Computed values

amorphous InGaZnO4 (quenching rate = 270 K/ps) with one O atom replaced by F, charge state +1, fluoride ion, bond lengths F–Ga 1.96 Å, F–In 2.15 and 2.37 Å by r2SCAN meta-GGA (remark: a learned potential made the glass) -> highest harmonic wavenumber of the defect's atoms, with the host held 486 cm-1, Bader charge of that F -0.81 e